{"formula": "CH3CHCHC adsorbed on Co/Si-terminated CoSi2(110)", "xc": "rev-vdW-DF2", "remark": "this method missed its lab check", "formation energy (against CH4(g) and H2(g)) [eV]": 3.85}
{"formula": "CHCHCHCHCCH adsorbed on the Ir(100) surface", "xc": "r2SCAN+rVV10//rev-vdW-DF2", "remark": "the same calculation in rev-vdW-DF2 missed its lab check", "formation energy (against CH4(g) and H2(g)) [eV]": 4.30}
{"formula": "Ga vacancy near the interface of coherently strained Al0.5Ga0.5N on GaN(0001)", "case": "1.6 Å into the Al0.5Ga0.5N from interface 1, the Ga face, (0001), of GaN against Al0.5Ga0.5N, at a site bonded to 4 N, Fermi level at the VBM of GaN, against α-Ga", "xc": "r²SCAN", "remark": "one site in one model; a broken-symmetry spin state; not checked against measurements", "formation energy (charge +1) [eV]": 7.40}
{"formula": "CH3CHI adsorbate on ruthenium (0001) with ethylbenzene preadsorbed at an areal density of 1.3 nm⁻²", "case": "1.59 nm² cell, PhEt: ethylbenzene", "xc": "RPBE//rev-vdW-DF2", "remark": "the same calculation in rev-vdW-DF2 missed its lab check on clean surfaces; an adsorbed state may be short-lived", "formation energy (against CH4(g), HI(g) and H2(g)) [eV]": 3.40}
{"formula": "CHOH(ads) on Mo(321) with an initial acetylacetonate coverage of 1.8 per nm²", "case": "1.67 nm² cell, acac: acetylacetonate", "xc": "optB88-vdW//rev-vdW-DF2", "remark": "the same calculation in rev-vdW-DF2 missed its lab check on clean surfaces; the layer has a lower arrangement that the search missed", "formation energy (against CH4(g), H2O(g) and H2(g)) [eV]": 0.97}
{"formula": "O vacancy near the interface in ZrO2/SiO2/Si(001)", "case": "1.7 Å into the amorphous SiO2 from interface 3, the second interface of SiO2 with ZrO2, at a site bonded to 2 Si, Fermi level at the VBM of Si, against O2 molecules", "xc": "HISS", "remark": "one site in one model; includes a wider rearrangement of the stack; not converged with the cell's size; not checked against measurements", "formation energy (charge +2) [eV]": 5.56}
{"formula": "near-interface O vacancy at SiO2 on fully relaxed Si0.25Ge0.75(001)", "case": "3.1 Å inside amorphous SiO2 from interface 1, site coordinated by 2 Si, Fermi level at the valence band maximum of Si0.25Ge0.75, relative to O2 molecules", "xc": "HISS", "remark": "one site in one model; not converged with the cell's size; not checked against measurements", "formation energy (charge +2) [eV]": 9.23, "formation energy (charge +1) [eV]": 8.62}
{"formula": "F-doped amorphous In-Zn-O (one F_O, In:Zn = 1:2)", "case": "O site, pre-defect bonds 1.96/2.03 Å to Zn and 2.06/2.46 Å to In, E_F = E_C, vs. ½F2 and ½O2", "xc": "HSE06", "remark": "a learned potential made the glass; not checked against measurements; one site in one model", "formation energy (charge +1) [eV]": -1.85}